Computed values

formula	symmetry	functional	bulk modulus B [GPa]
MgCd2ZnTe4	Pmm2	PET-OMAD-S (machine-learned potential)	41